Calculated properties

Mg2SnPbS2Se2 in Cm
functional: r²SCAN
hole effective mass (harmonic mean over directions): 0.543 m_0
max. Γ phonon freq. (computed cell): 304.7 cm^-1
excess enthalpy over a mechanical mixture of C2/m MgPbSSe and C2/m MgSnSSe: 0.810 meV/atom

BaB2PbO6 in R-3
functional: v2-sregTM
hole effective mass (harmonic mean over directions): 2.866 m_0